Compound & Symmetry & System & Functional & Remark & Result \\
\hline
BiTe$_2$Br$_4$ & P$\bar{1}$ & two-dimensional structure, 1 layer thick & rVV10 & - & E$_{form}$ -0.6 eV atom⁻¹ \\
ordered W$_{0.5}$Mo$_{0.5}$Ni & P4/mmm & Zr dopant on a W site, substituted fraction x = 1/8 & PET-OMat-S (machine-learned potential) & - & substitution energy E$_{sub}$ -0.8 eV \\
WCr$_4$Al & F$\bar{4}$3m & Sb dopant on a Cr site, substituted fraction x = 1/16 & MACE-MPA-0 (machine-learned potential) & - & substitution energy E$_{sub}$ 1.7 eV \\
ZrReS4 & C2/m & sheet, 1 layer & rVV10 & - & density of states within about 0.2 eV of the Fermi energy 0.499 states/eV per atom \\
CaMo2O4 & Cmcm & neutral O interstitial, 42-atom cell, from the pure elements & r²SCAN & - & ΔE$_f$ -1.0 eV \\
pyrite-type SnN$_2$ & - & neutral H at an interstitial site, calculated in a cell of 24 atoms & r²SCAN & - & computed widest band gap in the vicinity of the Fermi level 0.807 eV; computed HOMO-LUMO gap 0.000 eV \\
La$_5$AgZn$_4$ & - & (110)-oriented film, ≈8 Å thick, Ag → Au substitution at the outermost Ag sites & HSE06 & - & workfunction 3.1 eV \\
PdBiTe & P2$_1$3 & (001) surface, t$_{film}$ = 6.6 Å & vdW-DF3-opt1 & - & computed lowest direct band-gap energy E$_{dir}$ 0.433 eV \\
DyCuSi & P63/mmc & - & r²SCAN & - & net magnetic moment μ 1.7 Bohr magnetons per atom \\
Ta3NbO10 & P1 & neutral Ta vacancy (site 1 of 3), 28-atom cell & GW (G0W0 from r2SCAN) & - & computed widest band gap in the vicinity of the Fermi level 3.983 eV; computed HOMO-LUMO gap 3.983 eV \\
Hf$_3$ZrTaS$_{10}$ & P3m1 & neutral S vacancy (site 4 of 10), calculated in a cell of 45 atoms & HSE06+D3(BJ) & - & density of states within about 0.4 eV of the Fermi energy 0.152 states/eV per atom \\
Pb$_4$SeTe$_2$S & Cmmm & - & AM05 & - & atomic volume 31 A^3/atom \\
CoRuPt2Ni3 & Imm2, no. 44 & - & PET-OMat-S (machine-learned potential) & - & transverse elastic wave velocity in the polycrystal 2.645 km/s; Debye temperature from elastic constants 376.8 K \\
Ca$_2$PdAu & - & (110)-oriented film, thickness: approx. 10 Å & GGA-PBEsol & - & density of states within about 0.2 eV of the Fermi energy 0.435 states/eV per atom \\
Cu$_6$Zn$_6$In & C2/m & neutral Cu vacancy (site 2 of 2), calculated in a cell of 26 atoms & r²SCAN & - & average outward breathing displacement of the defect's nearest neighbours -0.059 angstrom; displacement d$_{max}$ of the most displaced host atom 0.108 angstrom \\
InAl$_4$As$_2$Sb$_3$ & Cm & (010) surface, t$_{film}$ = 4.3 Å & HSE06 & - & specific surface energy 0.5 J m⁻² \\
Hf$_2$CSb & R$\bar{3}$m & Si dopant on a Sb site, substituted fraction x = 1/7 & GGA-PBEsol & - & substitution energy E$_{sub}$ 0.2 eV \\
BaPtAuAs$_2$ & P4/nmm & neutral Au vacancy, 30-atom supercell, referenced to the pure elements & GGA-PBEsol & - & ΔE$_f$ 0.4 eV \\
Pt$_4$Bi$_3$SbAs$_4$ & R3 & - & LDA & - & atomic volume 21 A^3/atom \\
V$_3$Al & P4/mmm & - & r²SCAN & - & density of states within about 0.4 eV of the Fermi energy 0.803 states/eV per atom \\
TiCoNi$_2$ & P4/mmm & Zn dopant on a Ni site, substituted fraction x = 1/16 & GGA-PBEsol & - & substitution energy E$_{sub}$ 0.1 eV \\
BaNiSb & P2$_1$3 & - & MS0 & - & density of states within about 0.4 eV of the Fermi energy 0.604 states/eV per atom \\
Y$_8$C$_3$NS$_4$ & R$\bar{3}$m & P dopant on a S site (site 2 of 2), substituted fraction x = 1/8 & GGA-PBEsol & - & density of states within about 0.4 eV of the Fermi energy 0.114 states/eV per atom \\
ordered Mg$_{0.75}$Zn$_{0.25}$Pt & C2/m & Pb dopant on a Mg site (next to 8 Pt and 4 Zn), substituted fraction x = 1/12 & BEEF-vdW & doubtful & density of states within about 0.4 eV of the Fermi energy 0.248 states/eV per atom \\
La$_3$PtCu & C2/m & (010) surface, t$_{film}$ = 8.1 Å & HSEsol & - & density of states within about 0.2 eV of the Fermi energy 0.718 states/eV per atom \\
LaSc$_2$Al$_2$ & P4/mbm & - & SevenNet-l3i5 (machine-learned potential) & - & E$_{form}$ -0.4 eV atom⁻¹ \\
AuCu$_3$Al$_2$ & I4$_1$/amd & (001) surface, t$_{film}$ = 5.7 Å & HSE12s & doubtful: it includes the strain energy of another functional's geometry & specific surface energy 1.5 J m⁻² \\
Ga$_3$AlAsSb$_3$ & Pmm2 & Pb dopant on a Ga site (next to 4 Sb), substituted fraction x = 1/12 & AM05 & doubtful: it includes the strain energy of another functional's geometry & substitution energy E$_{sub}$ 1.4 eV \\
Ga$_4$AlN$_2$As$_3$ & R3m & - & LDA & doubtful: it includes the strain energy of another functional's geometry & E$_{form}$ -0.3 eV atom⁻¹ \\
TlSnCl3 & R3c & neutral Tl vacancy, 30-atom cell & TASK & doubtful: the moment doesn't fit the electron count, so bands are partly filled on this k-mesh & computed widest band gap in the vicinity of the Fermi level 2.216 eV; computed HOMO-LUMO gap 0.000 eV \\
Ti2MnSe6 & C2/m & - & HSE06 & - & net magnetic moment μ 0.3 Bohr magnetons per atom \\
Ca$_2$Pt$_3$PdZn$_4$ & C222 & Cu dopant on a Zn site (site 2 of 3), substituted fraction x = 1/12 & r²SCAN & - & substitution energy E$_{sub}$ 0.7 eV \\